1. SiCl2CH3 adsorbed on Mo(110): rev-vdW-DF2 (remark: some starts fell apart, so it may be short-lived) d_min(Si–Mo), adsorbate Si to surface Mo 2.47 angstrom, d_min(Cl–Mo), adsorbate Cl to surface Mo 2.58 angstrom, C-H bond length of the adsorbed species 1.10 angstrom, C-Si bond length of the adsorbed species 1.88 angstrom, Si-Cl bond length of the adsorbed species 2.25 angstrom
2. SiCl2F adsorbed on Si-terminated Mo5Si3(110): rev-vdW-DF2 d_min(Si–Mo), adsorbate Si to surface Mo 2.47 angstrom, d_min(Cl–Mo), adsorbate Cl to surface Mo 2.65 angstrom, F-Si bond length of the adsorbed species 1.62 angstrom, max. Si-Cl bond length (adsorbate) 2.18 angstrom